DFT-PBEsol predicts that C-for-Si substitution at the Σ11 (113)[11̄0] symmetric tilt grain boundary in cubic fluorite-type NiSi₂ (area per solute atom of 0.72 nm²) (remark: not checked against measurements; the solute relaxes over 1 Å off that site) has a segregation energy at the most stable site, relative to a substitutional site in bulk NiSi₂ (negative = favorable segregation) of -1.98 eV.